We ran r2SCAN ΔSCF on r2SCAN+rVV10 geometries on a surface O atom (bonded to Si, and to Mo of the adsorbate; accepting an H bond from O; 0.6 Å below the adsorbate-free surface's top heavy atom) beside the adsorbed product of the step O-H* + O-Mo(NtBu)2(NMe2)* → (O)2Mo(NtBu)2* + HNMe2 (earlier: Mo(NtBu)2(NMe2)2 binds at O-H and loses NMe2 as HNMe2) on am-SiO2 with a surface OH concentration of 4.1 per nm² (adsorbed at an areal density of 0.69/nm²) (remark: its lab check passed, but had no case like this; one small patch, and a learned potential made the glass; the surface is metastable, as it has a lower form; the product may have lower forms) and found that its O 1s XPS peak position on a binding-energy scale zeroed at the adsorbate-free surface's vacuum level and calibrated with one measured line is 537.25 eV, its O 1s binding energy shift relative to the substrate peak is -0.96 eV, its O 1s initial-state shift vs. the substrate line is -0.09 eV and its final-state component of the O 1s CLS (referenced to the substrate line) is -0.87 eV.